First-principles data

elementary step CCCC* + * → CCC* + C* on Ru(101̄5); rev-vdW-DF2 (remark: not checked against measurements); reaction energy (each species adsorbed separately) -0.07 eV
a-Al₂O₃ (F coverage: 7.2 nm⁻²), reaction MoO2Cl2 → MoO2Cl* + Cl* at a full inhibitor layer of aniline (bound by aniline → aniline*; 0.9 per nm²), cell footprint 1.11 nm²; HSE06-D3(BJ)//r²SCAN+rVV10 (remark: not checked against measurements; in the adsorbed product the ligand only bridges to the surface; one patch of a glass that a learned potential made; the slab has a lower form); reaction energy (from the separated reactants to the adsorbed products) -0.69 eV
H/Si(001)-(2×1), reaction H* + H* → H2(g) (recombinative desorption) at facing atoms of two dimer rows (Si-H and Si-H), cell cross-section 2.36 nm² parallel to the surface; transition-state theory on HSE06-D3(BJ)//r²SCAN+rVV10 (remark: r2SCAN+rVV10 missed its lab check on barriers); log10 of the rate constant of crossing the barrier in s⁻¹ (400 °C) -5.3; log10 of the rate constant of crossing the barrier in s⁻¹ (600 °C) -0.9; log10 of the rate constant of crossing the barrier in s⁻¹ (800 °C) 1.8; log10 of the rate constant of crossing the barrier in s⁻¹ (1000 °C) 3.7
Zn-Hf co-doped wurtzite AlN with 8.33% Zn and 8.33% Hf on the cation sites, film orientation (0001), +3% biaxial strain, Al₄₀Zn₄Hf₄N₄₈ simulation cell, one quasi-random structure; r²SCAN+rVV10; volume per cation site 22.44 Å³; c/a ratio 1.501; mean internal parameter u 0.3961; mean in-plane stress (positive if tensile) 11.2 GPa